nickel monosilicide (Pnma), randomly distributed substitutional B on Si sites, 12.0 defects per 100 lattice sites, i.e. 24% of the Si sublattice, static lattice, directionally averaged by LDA + Kubo-Greenwood on PBEsol geometries (remark: not checked against measurements; the extrapolation to zero broadening is over 20% unsure; a cell changed shape, which a film might not allow) => residual resistivity 25.8 μΩ cm, residual resistivity per defect concentration 2.2 μΩ cm per % of sites
aqueous conversion of [Zn(NCS)(H2O)5]⁺ (octahedral, singlet, ligand bound by 1 N) to [Zn(NCS)(H2O)3]⁺ (tetrahedral, singlet, ligand bound by 1 N), balanced by liquid water; ligand, in any protonation state: thiocyanate by LC-ωPBE-D3(BJ)/SMD//B3LYP-D4 with no outer waters (remark: not checked against measurements) => standard Gibbs energy change at 25 °C 1.1 kJ/mol
trititanium aluminide (P63/mmc), antisite mixing between the sublattices, long-range atomic order 0.75, ordered limit 1, random limit 0 by r2SCAN on PBEsol geometries => density of states at the Fermi level 0.66 states/(eV atom), energy above the perfect crystal 0.047 eV/atom
bare Mo(110), reaction Mo(CO)6 → Mo(CO)5* + CO* at a full inhibitor layer of 1-hexyne (bound by BuCCH → C6H9* + ½ H2; 5.9 per nm²), 1.54 nm² cell, gas at 10 Pa by transition-state theory on r2SCAN+rVV10 (remark: not checked against measurements; from a constrained structure, not a true saddle; with estimated vibrations) => Arrhenius activation energy of the reaction from the adsorbed state (250 °C) 5.64 eV, log10 of the prefactor of the reaction from the adsorbed state in s⁻¹ (250 °C) 9.0, log10 of the rate constant of the reaction from the adsorbed state in s⁻¹ (250 °C) -45.4, log10 of the reaction probability per collision (250 °C) -59.5
Si0.5Ge0.5(100)-2×1 capped with one H per dimer atom, etch step (*Ge)2(*GeH)SiH + HCl(g) → (*Ge)2SiHCl + *GeH2 (HCl breaking the Si-Ge dimer bond), four-coordinate silicon site, initial bond distances 1.49 Å to hydrogen and 2.38, 2.39 and 2.44 Å to germanium, 1.22 nm² cell by ωB97M-V//r2SCAN+rVV10 (remark: r2SCAN+rVV10 missed its lab check on barriers; one random arrangement of the alloy) => activation barrier (from the adsorbed state) 1.56 eV, transition-state energy (relative to the separated reactants) 1.40 eV, reverse barrier 2.32 eV, overall barrier (largest rise from any state to a later one) 1.56 eV
indium gallium zinc oxide (P2/m), V_Ga center, no cation disorder, net spin moment per supercell 1 μB in charge state 0 and 0 μB in charge state -1 by HSE06 hybrid DFT (remark: one charge is never the lowest (negative U); the same atoms are lower as another defect; the carrier changes its orbital on the way; from an extrapolated curve; such barriers missed their lab check, and real ones can be far lower) => classical capture barrier from the configuration-coordinate curves (hole capture at charge -1) 0.03 eV
a-HfO2 with a surface OH coverage of 6.7 per nm², (cyclopentadienyl)tris(dimethylamido)hafnium adsorbed on a full inhibitor layer of 1,3-dimethylimidazol-2-ylidene (bound by IMe + H* → C5H9N2*; 0.8 per nm²), 1.19 nm² surface unit cell, gas-phase pressure of 10 Pa by transition-state theory on ωB97M-V//r2SCAN+rVV10 (remark: not checked against measurements; it binds more strongly between the inhibitors; one patch of a glass that a learned potential made; with estimated vibrations) => log10 of the equilibrium fractional coverage by the intact molecule, ignoring reactions (250 °C) -6.8
methyl-functionalized amorphous SiO2 (model of SiOCH) with 2.8 Si-CH3/nm² and 1.4 OH/nm², pentakis(dimethylamido)tantalum adsorbed on a full inhibitor layer of (dimethylamino)trimethylsilane (bound by SiMe3(NMe2) + H* → SiC3H9* + C2H7N; 0.7 per nm²), 1.45 nm² surface unit cell by transition-state theory on r2SCAN+rVV10 (remark: not checked against measurements; one patch of a glass that a learned potential made; the slab may have a lower form; with estimated vibrations) => log10 of the rate constant of molecular desorption in s⁻¹ (150 °C) 11.5
cubic silicon diphosphide, relaxed using the r2SCAN functional by r2SCAN meta-GGA => product ρλ of resistivity and mean free path (constant mean free path) 40.3 ×10⁻¹⁶ Ω m²
zirconium(IV) carbide (Fm-3m), one H atom captured by the C monovacancy, H neighboring 6 Zr, incl. C vacancy formation, μ_H from H2(g), μ_C from pure C by RPBE on rescaled r2SCAN geometries (remark: not checked against measurements) => solution energy (without zero-point energy) 0.06 eV, solution energy (with zero-point energy from r2SCAN) 0.06 eV
a-InGaZnO (In:Ga:Zn = 1:1:2), O atom (bonded to 2 Ga and 1 Zn; 3.30 Å from the defect) at interstitial H (charge +1; as a hydroxyl; nearest metals In at 2.5 Å, Zn at 2.5 Å, Zn at 2.5 Å, Ga at 2.9 Å and In at 3.2 Å) by HSE06 on r2SCAN geometries (remark: such values missed their lab check; a learned potential made the glass) => quadrupole coupling C_Q of ¹⁷O 5.30 MHz
gaseous tris(dimethylamido)(isopropyl)tin (Sn(iPr)(NMe2)3), Sn atom (bonded to 3 N and C), isolated molecule by PBEsol ΔSCF on r2SCAN+rVV10 geometries => core-level Sn 3d5/2 binding-energy shift (relative to Sn bonded to 4 C in gaseous SnMe4) -0.06 eV
loss of one H atom from adsorbed CH2 to the Al/Rh-terminated RhAl(110) surface, leaving CH* and H* by r2SCAN+rVV10//rev-vdW-DF2 (remark: the same calculation in rev-vdW-DF2 missed its lab check) => activation barrier from the adsorbed reactant 0.70 eV
gaseous NbF5(NH3), name: amminepentafluoroniobium by ωB97M-V without VV10//ωB97X-D3(BJ) (remark: not checked against measurements) => mean static electronic polarizability 7.99 Å³
thermal ALD of Ru on Ru(0001) from Ru(C6H6)(tmm), then N2H4, doses: 10 Pa for 2 s then 100 Pa for 10 s, with 5 s purges, tmm: trimethylenemethane by a mean-field microkinetic model on rev-vdW-DF2 (worse than guessing on published processes) (remark: this model missed its lab check; the model has no sink for the precursor's carbon, so any that stays limits growth; no growth of Ru, with solid C favoured; that may be false, as this functional puts deposition too far uphill) => net Ru growth per cycle (100 °C) 0.00 atoms/nm², net Ru growth per cycle (200 °C) 0.00 atoms/nm²
Al_2 on clean MgO(100), lowest-energy isomer identified, without surface reaction by HSE06+D3(BJ)//r2SCAN+rVV10 (remark: the same calculation in r2SCAN+rVV10 missed its lab check) => binding energy per atom against isolated adatoms (positive if bound) 0.66 eV, energy to detach one atom as an isolated adatom 1.31 eV, binding energy per atom against free atoms (positive if bound) 2.17 eV
aqueous conversion of [Ta(C2H3O2)(OH)5]⁻ (octahedral, singlet, ligand bound by 1 carboxyl O) to [TaO(C2H3O2)(OH)3]⁻ (octahedral, singlet, ligand bound by 2 carboxyl O), balanced by liquid water; ligand, in any protonation state: acetate by r2SCAN-D4/SMD//B3LYP-D4 with no outer waters (remark: not checked against measurements) => standard Gibbs energy change at 25 °C -1.2 kJ/mol
Y-doped polar orthorhombic ZrO2 (Pca2₁) with Y on 6.25% of cation sites and charge-compensating vacancies on 1.56% of O sites, ε_biax = +2%, (111) film, one Zr30Y2O63 SQS, monodomain, axes: 1 long, 3 along P (P = 0 in fluorite) by DFT (PBEsol) (remark: not checked against measurements) => elastic constant C11 280 GPa, elastic constant C22 348 GPa, elastic constant C33 349 GPa, elastic constant C23 111 GPa, elastic constant C13 82 GPa, elastic constant C12 104 GPa
amorphous In-Ga-Zn oxide (In:Ga:Zn = 2:1:1), In atom (bonded to 6 O at 2.07 to 2.45 Å), defect-free, quenched sample 6 by r2SCAN meta-GGA (remark: such values missed their lab check, which had only other elements; a learned potential made the glass; the sign means little, as η is near 1) => quadrupole coupling C_Q of ¹¹⁵In 205 MHz, field-gradient asymmetry η 0.91
β-Si3N4(0001) (clean surface), etch step HCl(g) → Cl (on 1 Si) + H (on 1 N) (HCl splitting its H-Cl bond, starting over Si and N), 1.50 nm² supercell by HSE06-D3(BJ)//r2SCAN+rVV10 (remark: the surface is metastable, as it has a lower form) => calculated gap of the thin slab with its surface states (before the step) 3.77 eV, highest occupied level of the slab (before the step, relative to vacuum) -6.76 eV, lowest unoccupied level of the slab (before the step, relative to vacuum) -2.99 eV, calculated gap of the thin slab with its surface states (with the products adsorbed) 3.69 eV
bare TiN(100), surface Ti atom (bonded to 5 N, and to F of the adsorbate; 0.1 Å above the adsorbate-free surface's top heavy atom; one of 3 alike) beside reacted NF3 (split into N (on N and Ti) and 3 × F (on Ti)), coverage 0.86 per nm² by r2SCAN on r2SCAN+rVV10 geometries (remark: other products may be lower) => Bader charge of Ti (ground state) 2.06 e, Bader charge of Ti (with the core hole, counting its charge) 1.70 e, range of the initial-state Ti 2p3/2 shifts over the like atoms (highest less lowest) 0.05 eV
bare α-Al2O3(0001), N atom (bonded to 2 C and W, and to Al of the surface; one of 2 alike) of intact adsorbed W(NtBu)2(NMe2)2, coverage 0.73 per nm² by HSE06 ΔSCF on r2SCAN+rVV10 geometries (remark: its lab check passed, but had no case like this) => core-level N 1s binding energy (from the vacuum level of the adsorbate-free surface, calibrated to one measured line) 404.15 eV
polar o-phase (Pca21) HfO2(001) capacitor with LaO-terminated LaNiO3(001) top and bottom electrodes shorted together, 8 cation planes thick, cubic perovskite LaNiO3 strained to fit the film, abrupt single-domain model, polarization counted from cubic fluorite by r2SCAN+rVV10 (remark: not checked against measurements) => mean out-of-plane polar cation-anion offset in the bulk 0.29 Å
gas-phase dissociative ionization e⁻ + Zr(allyl)Cl3 → Zr(allyl)Cl2⁺ + Cl + 2 e⁻ by r2SCAN-D4//ωB97X-D3(BJ) (remark: not checked against measurements) => thermochemical threshold energy at 0 K 11.35 eV